Calculated properties

crystal & symmetry & case & method & surface energy γ relative to the bulk crystal and gas-phase H2 [J m-2] \\
\hline
alpha-Ge & - & (001) surface plane, slab thickness 18.7 Å, H-passivated & DFT (PBE) & 0.576 \\
cubic diamond (C) & - & (111) surface plane, slab thickness 12.3 Å, H-passivated & DFT (PBEsol) & -0.946 \\
3C-SiC & F-43m & (110) surface, 7.7 Å film, hydrogen-capped & PET-OMat-S (machine-learned potential) & -0.200 \\
zinc-blende SiGe & - & (110) surface plane, slab thickness 5.9 Å, H-passivated & WC & 0.274 \\